Calculated properties

Ce2SnBr8 [C2/m, #12] | hybrid DFT (HSE06) | calculated electronic band gap: 3.1 eV
ScHf2Ga9 [P4/mmm, #123] | DFT (r2SCAN) | L* value: 81 | color coordinate a*: 0.00 | CIELAB b*: -4 | CIELAB chroma: 4